Simulation summary

rev-vdW-DF2 run on Nb(cyclo[CCHCHCHCH]) adsorbed on Si-terminated NbSi2(10-12) precovered with 15.6 Si per nm², simulation cell of 1.53 nm² in the surface plane (remark: this method missed its lab check on clean surfaces; the surface itself rearranges; the layer rearranges into a lower form than its reference; the layer has a lower arrangement that the search missed; the layer is metastable) finished: formation energy relative to Nb(s), CH4(g) and H2(g) = 3.76 eV
r2SCAN+rVV10//rev-vdW-DF2 run on atomic Cu adsorbed on Al-terminated θ-CuAl2(001) precovered with 5.5 Cu per nm², simulation cell of 1.46 nm² in the surface plane (remark: the same calculation in rev-vdW-DF2 missed its lab check on clean surfaces; the surface itself rearranges; an adsorbed state may be short-lived; the layer has a lower arrangement that the search missed) finished: formation energy with solid elemental Cu as reference = -0.03 eV, adsorption energy difference from the bare surface (positive if weaker) = -0.42 eV
HISS run on interstitial H near the interface of amorphous Al2O3 on monolayer WSe2, 0.4 Å into the monolayer WSe2 from interface 2, bonded to 1 O at charge +1, bonded to 1 Al at charge -1, Fermi level at the VBM of monolayer WSe2, against H2 molecules (remark: one site in one model; its depth differs with its charge; not checked against measurements) finished: formation energy, charge state +1 = -0.63 eV
RPBE//rev-vdW-DF2 run on atomic H adsorbed on Al/Ni-terminated NiAl(110) precovered with 3.0 Me-amd per nm², 1.64 nm² cell, Me-amd: N,N'-dimethylacetamidinate (remark: the same calculation in rev-vdW-DF2 missed its lab check on clean surfaces) finished: formation energy relative to H2(g) = -0.23 eV
optB88-vdW//rev-vdW-DF2 run on Rh(C2H4)2(ads) on Rh(100) (remark: the same calculation in rev-vdW-DF2 missed its lab check) finished: formation energy relative to Rh(s), CH4(g) and H2(g) = 2.56 eV
rev-vdW-DF2 run on H adatom on the Ru(10-15) surface with an initial NH areal density of 8.9 nm⁻², simulation cell of 1.35 nm² in the surface plane (remark: this method missed its lab check on clean surfaces) finished: formation energy relative to H2(g) = -0.49 eV, adsorption energy difference from the bare surface (positive if weaker) = 0.15 eV
HISS run on O_i near the a-Al2O3/a-InGa3Zn2O8 interface, 0.8 Å into the amorphous InGa3Zn2O8 from interface 1, bonded to 1 O + 1 Zn at charge +1, bonded to 1 Al + 1 Ga + 1 Zn at charge -2, Fermi level at the VBM of amorphous InGa3Zn2O8, against O2 molecules (remark: one site in one model; not checked against measurements) finished: formation energy, charge state +1 = -1.32 eV, formation energy, charge state 0 = 1.02 eV
rev-vdW-DF2 run on Ir(PF3)4 adsorbed on Ir(111) precovered with 5.0 O per nm², 1.61 nm² cell (remark: this method missed its lab check on clean surfaces; a pose with a barely broken bond is lower; an adsorbed state may be short-lived) finished: ΔE_form (ref. Ir(s), HF(g), PH3(g), H2(g)) = -7.75 eV, adsorption energy difference from the bare surface (positive if weaker) = 1.10 eV
r2SCAN run on oxygen vacancy (V_O) in amorphous tin zinc oxide with Sn:Zn = 1:1, mean across sites, EF at CBM, reservoir ½O2 (remark: a learned potential made the glass; not checked against measurements) finished: formation energy of the defect in the +2 charge state = 2.95 eV
r2SCAN run on F on O's site in amorphous InGaZnO4 (cooled at 3 K/ps), at an O site originally bonded to Zn at 1.96 Å, Ga at 2.02 Å, In at 2.19 Å, In at 2.26 Å, Fermi level at the conduction band minimum, against ½F2 and ½O2 (remark: a learned potential made the glass; not checked against measurements; one site in one model) finished: formation energy of the defect in the +1 charge state = -1.12 eV
HISS run on interstitial O near the interface of SiO2 with the ±c faces of 4H-SiC, 0.3 Å into the 4H-SiC from interface 1, the Si face, (0001), of 4H-SiC against SiO2, bonded to 1 C + 1 Si at charge 0, bonded to 2 Si at charge -2, Fermi level at the VBM of 4H-SiC, against O2 molecules (remark: one site in one model; not checked against measurements) finished: formation energy, charge state 0 = -1.02 eV
r2SCAN+rVV10//rev-vdW-DF2 run on atomic H on CH3-precovered (5.2 nm⁻²) Ni/Si-terminated NiSi(111), simulation cell of 1.16 nm² in the surface plane (remark: the same calculation in rev-vdW-DF2 missed its lab check on clean surfaces) finished: formation energy relative to H2(g) = -0.01 eV, adsorption energy difference from the bare surface (positive if weaker) = 0.73 eV